First-principles data

1. tantalum disilicide, (001) slab, about 8 Å thick, with Al for the outermost Si: GGA-PBEsol average nearest-neighbor distance 2.670 angstrom, distance between the outermost atomic planes 6.819 angstrom, distance from a substituted site to the nearest host atom in the film 2.700 angstrom
2. Ca$_{2}$Y$_{2}$CAs$_{2}$ (P$\bar{6}$m2), (11$\bar{2}$0) surface plane, 6.2 Å film: GGA-PBEsol average nearest-neighbor distance 2.553 angstrom, slab thickness d between the centres of the outermost atoms 4.673 angstrom, shortest interatomic contact 2.222 angstrom
3. rock-salt lutetium(III) nitride, (001) surface plane, 9.5 Å film: GGA-PBE average nearest-neighbor distance 2.281 angstrom, slab thickness d between the centres of the outermost atoms 6.971 angstrom, shortest interatomic contact 2.280 angstrom
4. Ni2GeSi (P21/m), (010) surface, 6.9 Å film: GGA-PBE average nearest-neighbor distance 2.288 angstrom, slab thickness d between the centres of the outermost atoms 5.329 angstrom, shortest interatomic contact 2.256 angstrom